Within DD-PBE0 on HSE06 geometries, the scandium–tin complex (ScHf–SnHf) in monoclinic hafnium oxide in P21/c, no. 14 (charge 0, spin 1/2, about C1 symmetry, nucleus: Sn with 7 O at 2.03 to 2.42 Å, part of the defect, 5.83 Å from the atom with the most spin) (remark: the isotropic part lacks core polarization) is found to have an isotropic ¹¹⁹Sn hyperfine coupling a of 2.71 MHz and an axial ¹¹⁹Sn hyperfine coupling b (A∥ = a + 2b) of -0.12 MHz. Within r2SCAN, the phosphorus–vacancy complex (PSi–VSi) in tetragonal zirconium silicate in I41/amd, no. 141 (charge 0, Cs symmetry, atom: the defect's O, with 1 O and 2 Zr as neighbours) is found to have an on-site force constant (stiffest axis, with all other atoms held) of 45.5 eV/Å², an on-site force constant (middle axis, with all other atoms held) of 8.44 eV/Å² and an on-site force constant (softest axis, with all other atoms held) of 2.80 eV/Å². The carbon–fluorine complex (CO–FO) in ordered Hf0.5Zr0.5O2 in Pc, no. 7 (polar orthorhombic phase, Hf and Zr in alternate (001) planes, charge 0, spin 1/2, on the O site with 1 Hf and 2 Zr at a mean 2.11 Å and the O site with 2 Hf and 2 Zr at a mean 2.19 Å, about C1 symmetry, nucleus: O with 2 Hf at 2.07 to 2.12 Å and 1 Zr at 2.14 Å, 4.3 Å from the atom with the most spin) was studied in r²SCAN on HSE06 geometries (remark: this charge is never the stable one), where its quadrupole coupling eQVzz/h of ¹⁷O equals 1.65 MHz and its net spin on the atom (in its Voronoi cell) equals 0.020 electrons. Within PBEsol, a (110)-stacked superlattice of perovskite-structured SrTiO3 and SrHfO3 (stacking: 3/1 cation planes, applied stress: none, space group: P21) (remark: not checked against measurements) is found to have a calculated band gap of 2.3 eV. Within r²SCAN+rVV10//rev-vdW-DF2, the reaction Si2H6* + F* → SiH3SiH2* + HF* on Si-terminated tetragonal MoSi2(112) precovered with 14.5 F per nm² (1.24 nm² cell) (remark: not checked against measurements; the surface itself rearranges; the layer rearranges into a lower form than its reference; an adsorbed state may be short-lived; the layer rearranges into a higher form than its reference, and a lower one may exist; the layer has a lower arrangement that the search missed; may include a further rebuilding of the surface) is found to have a reaction energy (each species adsorbed separately) of 1.55 eV. Within r²SCAN ΔSCF on r²SCAN+rVV10 geometries, an N atom (bonded to H and 2 Si, and to Si of the surface) of intact adsorbed SiMe3(NHSiMe3) on clean (010)-oriented NiSi surface (Pnma convention, b shorter than a and c) (θ = 0.44 nm⁻²) (remark: its lab check passed, but had no case like this; the thin slab distorts; the surface is metastable, as it has a lower form; at best metastable, as a reacted form is lower) is found to have a core-level N 1s binding energy (from the Fermi level, calibrated to one measured line) of 399.51 eV. The vacancy–hydrogen complex (V_Si–H_i) in 4H-silicon carbide in P63mc, no. 186 (Si(h) site, total magnetization 2 μ_B (q = -1) and 1 μ_B (q = -2), metastable structure at q = -2) was studied in HISS (remark: the spin is unsure; such values missed their lab check), where its vertical emission energy if radiative (electron capture at charge -1) equals 0.61 eV, its vertical photoionization energy (electron release from charge -2) equals 1.47 eV, its vertical emission energy if radiative (hole capture at charge -2) equals 2.21 eV and its vertical photoionization energy (hole release from charge -1) equals 3.07 eV. A surface In atom (bonded to 5 O, and to Cl of the adsorbate; 1.3 Å below the adsorbate-free surface's top heavy atom) beside reacted HfCl4 (split into Cl3Hf (on In and O) and Cl (on In)) on hydroxylated bixbyite In2O3(111), with 3.4 bridging OH per nm² (coverage 0.56 per nm²) was studied in PBEsol ΔSCF on r²SCAN+rVV10 geometries (remark: its lab check passed, but had no case like this; other products may be lower), where its core-level In 3d5/2 binding-energy shift (relative to the substrate's own line) equals 0.43 eV. the dissociation of adsorbed CH2CHNCCH2 into adsorbed CH2CNCCH2 and H on the Co/Si-terminated CoSi2(110) surface was studied in rev-vdW-DF2, where its C-H distance in the transition state (breaking bond) equals 1.72 Å, its magnitude of the transition state's imaginary frequency (rigid slab) equals 720 cm-1, its net Bader charge on the adsorbate in the transition state equals -1.94 e and its zero-point correction to the forward barrier equals -0.18 eV. Within rev-vdW-DF2, a single Mn adatom on monolayer WS2 under 3% of biaxial tension (remark: the same calculation in r2SCAN+rVV10 missed its lab check on barriers; a closer site of lower spin may have been missed; functionals disagree on its spin) is found to have a hopping diffusion barrier in the easiest direction of 0.222 eV. Within ωB97M-V/SMD//B3LYP-D4, the aqueous cleavage of the Sn-O bond of Sn(OH)3-OSn(OH)2CH3 (a cluster model of a tin-oxo resist) by H2O2 (keeping its O-O bond) (3 extra explicit H2O, [etchant] = 1 M, incoming ligand coordinates to the metal first) (remark: this method missed its lab check; in ωB97M-V/SMD it lies below a neighboring minimum, so is no barrier from that side; includes the metal's uptake of water; the metal may hold too few waters; forms with a further bridge, which can be much lower, were left out) is found to have a Gibbs energy of the second transition state relative to the separated reactants (H transfer, 25 °C) of -46.9 kJ/mol. Bromine trapped by the nitrogen vacancy in hexagonal tantalum nitride in P-6m2, no. 187 (Br coordinated by 6 Ta and 8 N) was studied in r2SCAN (remark: not checked against measurements; the small cell strains the interstitial, raising its energy), where its binding energy of interstitial Br to the vacancy (positive if they attract, without zero-point energy) equals 8.54 eV and its binding energy of interstitial Br to the vacancy (positive if they attract, with zero-point energy) equals 8.54 eV. a freestanding (001) film of orthorhombic TiO2 (brookite, space group Pbca) with a thickness of 6 cation layers (Miller indices based on a 9.2 × 5.4 × 5.1 Å unit cell, replacement of 3 O with 2 N, 1 such per 50 Å² cell on each surface) was studied in PBEsol on r²SCAN+rVV10 geometries (remark: not checked against measurements; these methods wrongly put other TiO2 phases below rutile), where its energy relative to the bulk rutile (P42/mnm) phase and free NH3 and H2O at 0 K equals 557.9 meV per cation and its energy of the crystal that it was cut from relative to the bulk rutile (P42/mnm) phase equals -41.9 meV per cation. The reaction O-H* + O-SiCl3* → (O)2SiCl2* + HCl (later ligand exchange; following O-H* + SiCl4 → O-SiCl3* + HCl; the grafted Si is bonded to one O of the surface) on silanol-terminated SiO2(101) in the α-cristobalite structure, αOH = 4.9 OH/nm² (single silanols only) (1.63 nm² slab cell) was studied in transition-state theory on ωB97M-V//r²SCAN+rVV10 (remark: r2SCAN+rVV10 missed its lab check on barriers), where its log10 of the rate constant of crossing the barrier in s⁻¹ (100 °C) equals -7.8, its log10 of the rate constant of crossing the barrier in s⁻¹ (200 °C) equals -3.7, its log10 of the rate constant of crossing the barrier in s⁻¹ (300 °C) equals -1.1 and its log10 of the rate constant of crossing the barrier in s⁻¹ (400 °C) equals 0.8. cation-codoped polar orthorhombic ZrO2 containing Ba (6.25% of cation sites) and W (6.25% of cation sites) (zero stress, single Zr28Ba2W2O64 SQS, homogeneous polarization switching via Pbcm, O ions crossing the cation planes) was studied in r²SCAN+rVV10, where its volume per cation site (at the transition state) equals 34.17 Å³ and its calculated band gap (at the transition state) equals 2.8 eV. Within r²SCAN+rVV10, the ligand transfer Cl* + Hacac → acac* + HCl, which hands acac to a top Pd atom (originally bonded to 4 Cl) on α-PdCl2 (110) surface (lateral cell area of 1.55 nm²) (remark: this method missed its lab check on barriers; a lower path may exist; the saddle may be that of another motion) is found to have an activation barrier (from the adsorbed state) of 2.47 eV, a transition-state energy (relative to the separated reactants) of 1.82 eV and a reverse barrier (from an intermediate) of 0.04 eV. Within RPBE//r²SCAN+rVV10, the reaction SiH3(NiPr2) → SiH3* + NiPr2* (dissociative adsorption) on adsorbate-free Ta(110) (1.23 nm² slab cell) (remark: r2SCAN+rVV10 missed its lab check on barriers; a barrierless path may exist; a lower path may exist; other bonds change too) is found to have a reverse barrier of 1.22 eV. Gallium replacing magnesium (GaMg) in magnesium oxide (charge 0, spin 1/2, about Oh symmetry, nucleus: Mg with 6 O at 2.10 Å, 5.95 Å from the atom with the most spin, mean of 12 alike) was studied in HSE06 (remark: this charge is never the stable one; the isotropic part lacks core polarization), where its isotropic ²⁵Mg hyperfine coupling a equals -0.98 MHz and its axial ²⁵Mg hyperfine coupling b (A∥ = a + 2b) equals -0.02 MHz. Within r²SCAN ΔSCF on r²SCAN+rVV10 geometries, a C atom (bonded to 3 H and Si, and to Si of the surface) of intact adsorbed SiMe4 on beta-Si3N4 (0001) (clean surface) (θ = 0.67 nm⁻²) (remark: its lab check passed, but had no case like this; the surface is metastable, as it has a lower form; at best metastable, as a reacted form is lower) is found to have a core-level C 1s binding energy (from the vacuum level of the adsorbate-free surface, calibrated to one measured line) of 290.36 eV. Within PBEsol + harmonic transition-state theory on rescaled r²SCAN geometries and vibrations, migration of the sulfur interstitial in tetragonal Ru2Al3 in I4/mmm, no. 139 (direction of maximum diffusivity, lying in (001), in 1 bar H2S + 1 bar H2, extrapolated from the dilute limit ignoring compound formation) (remark: not checked against measurements) is found to have a log10 of the permeability in atoms/(m s) (100 °C) of -39.5, a log10 of the permeability in atoms/(m s) (400 °C) of -13.4 and a log10 of the permeability in atoms/(m s) (800 °C) of -1.1. Within ωB97X-D3(BJ), the gas-phase abstraction Ru(MeCp)2 + Cl → Ru(cyclo[C(CH2)CHCHCHCH])(MeCp) + HCl is found to have a reaction entropy at 298 K and 1 bar of 30.1 J/(mol K) and a zero-point contribution to the reaction enthalpy of -18.7 kJ/mol. Within LAK on r²SCAN geometries, an O atom (bonded to 3 Ga; 2.86 Å from the defect) at interstitial H (charge -1; as H on metal; nearest metals Ga at 1.5 Å, Zn at 2.2 Å, Ga at 2.7 Å, Ga at 3.0 Å and Ga at 3.3 Å) in amorphous oxide of Ga and Zn in the atomic ratio 5:1 (remark: such values missed their lab check; a learned potential made the glass; usually not the lowest form at this charge; includes a lasting rearrangement of the glass) is found to have a quadrupole coupling C_Q of ¹⁷O of 6.03 MHz. Lead replacing gallium (PbGa) in tetragonal ordered Ga0.5Al0.5Sb in P-4m2, no. 115 (ordered alloy) was studied in DD-RSH-CAM (remark: not converged with the cell's size; a charge may not be stable; this method missed its lab check on levels), where its emission width at 300 K (hole capture at charge 0) equals 0.19 eV. SiH2I2 adsorbed on Si-terminated NbSi2(10-12) precovered with 5.2 I per nm² (1.53 nm² cell) was studied in rev-vdW-DF2 (remark: the surface itself rearranges), where its longest I-Si bond length within the adsorbate equals 2.48 Å and its longest Si-H bond length within the adsorbate equals 1.49 Å.